ordered CaGa1.75Al0.25O4 (Pmn21, no. 31) / r²SCAN / bulk modulus: 192 GPa
Bi11Ni8Sc11 (C2, no. 5) / r²SCAN+rVV10 / magnetic moment: 0.00 μB per atom
C6Ga3InSbZr10 (P3m1, no. 156) / GGA-PBEsol / theoretical band gap: 0.00 eV
AgNaNi2O8V2 (P21/m, no. 11) / r²SCAN+rVV10 / bulk modulus: 79 GPa
quadruple perovskite Cu3O12V4Y / r²SCAN / mass that the first step gives off as O2: 3.6 %
Ni2In2Ga (P-3m1) / GGA-PBEsol / volume: 15.9 Å³ per atom
GaGe2Ni2Zn (R3m, no. 160) / GGA-PBEsol / bulk modulus: 124 GPa
CsF3La2Te2 (R-3m, no. 166) / r²SCAN / magnetic moment: 0.00 μB per atom
Ni12Si3V (Im-3m, no. 229) / GGA-PBEsol / volume: 10.5 Å³ per atom
Be3Te4Zn (P63mc, no. 186) / HSE06 with spin-orbit coupling / excess of the least direct gap over the band gap by HSE06 with spin-orbit coupling: 0.00 eV / narrowing of HSE06's band gap by spin-orbit coupling: 0.32 eV
AlIn2P3 (Cmc21, no. 36) / HSE06 / theoretical band gap: 2.28 eV
BLiSe2 (I-42d, no. 122) / r²SCAN+rVV10 / bulk modulus: 61 GPa
PPtRh (F-43m, no. 216) / r²SCAN / density: 12.45 g/cm³ / energy above competing phases: 72 meV/atom / cohesive energy: 5.43 eV/atom / states at Fermi level: 0.70 per eV per atom
Ga2Mn2Se5 (P-3m1, no. 164) / r²SCAN+rVV10 / bulk modulus: 42 GPa
Sr8AuSn7O24 (P-1) / r²SCANh / largest atomic moment: 0.37 μB / magnetisation: 0.00 T / lead of parallel spins over the best other order: -3 meV per magnetic atom
InPtSn (P4/mbm, no. 127) / r²SCAN / formation energy: -0.40 eV per atom
AlC3Ti2W2 (P-6m2, no. 187) / r²SCAN / bulk modulus: 257 GPa
Cs3NdO3 (C2/m) / r²SCAN+rVV10 (remark: 4f moments left out) / magnetic moment: 0.00 μB per atom
ordered Cs0.25Rb0.75BaZrNbO6 (P-43m, no. 215) / r²SCAN / volume: 14.2 Å³ per atom
CdHg2SSe2 (Cmc21, no. 36) / HSE06+D3 / theoretical band gap: 0.67 eV
ordered Cs0.5Na0.5AlTeS (P-1, no. 2) / r²SCAN+rVV10 / theoretical band gap: 3.01 eV
KSc8Co6Te2 (P4/mmm) / r²SCAN (remark: the magnetic order is undecided) / largest atomic moment: 1.32 μB / magnetisation: 0.06 T / size of the spin polarisation at Fermi level: 35 % / lead of parallel spins over the best other order: 4 meV per magnetic atom
BeInAl2AsSe4 (P1) / r²SCAN+rVV10 / formation energy: -0.82 eV per atom
FeMn2N3 (P-3m1, no. 164) / r²SCAN / formation energy: -0.40 eV per atom